First-principles data

formula  case  functional  remark  stable charge with the Fermi level at the VBM of In0.5Ga0.5As [e]  stable charge with the Fermi level at the CBM of In0.5Ga0.5As [e]
C on Ga's site near the interface of Al2O3 on cation-terminated In0.5Ga0.5As(001)  2.9 Å into the In0.5Ga0.5As from interface 1, the upper cation-terminated (001) face of In0.5Ga0.5As against Al2O3  TASK  one site in one model; shallow levels aren't counted; includes a wider rearrangement of the stack; the defect moves or rebonds away from this site  1  0.00